{"compound": "Cs₃Sc₃NpSe₈", "space_group": "R-3m", "method": "r2SCAN+rVV10", "heat of formation [eV/atom]": -1.83}